Compound & Functional & Remark & Adsorption energy of the last O atoms [eV] & Mean O adsorption energy [eV] \\
\hline
oxygen on the Ru(0001)-supported Rh monolayer following 30 L O$_2$ exposure at 200 K & PET-MAD (a learned potential) & - & -1.37 & -2.28 \\
O$_{ads}$ on Ru(0001) (O$_2$ dose 1.5 L, dosing temperature 200 K) & the mean of r2SCAN and BEEF-vdW & - & -2.26 & -2.57 \\
O$_{ads}$ on V(110) (O$_2$ dose 1000 L, dosing temperature 250 K) & the mean of r2SCAN and BEEF-vdW & a bulk oxide is more stable & -2.47 & -4.30 \\
oxygen on the Ru(0001)-supported Pt monolayer following 1 L O$_2$ exposure at 350 K & PET-MAD (a learned potential) & - & -0.983 & -1.44 \\
oxygen on a monolayer of Pd on Ru(0001), after 100 L of O2 at 300 K & the mean of r2SCAN and BEEF-vdW & - & -0.765 & -0.759 \\
O$_{ads}$ on Rh(111) (O$_2$ dose 3 L, dosing temperature 300 K) & PET-MAD (a learned potential) & - & -2.03 & -2.63 \\
O$_{ads}$ on Ir(111) (O$_2$ dose 10 L, dosing temperature 450 K) & r2SCAN (VASP) & - & -1.68 & -1.67 \\
oxygen on Ti(0001), after 1.5 L of O2 at 350 K & BEEF-vdW (VASP) & - & -5.60 & -5.74 \\